Computed values

When YAlCO [P63mc] is calculated with vdW-DF2, the hole conductivity effective mass (directional harmonic mean) is 0.634 m₀.
When ordered La<sub>3</sub>Zn<sub>0.5</sub>Cd<sub>1.5</sub> [No. 38] is calculated with PBEsol, the bulk modulus B<sub>0</sub> is 37 GPa.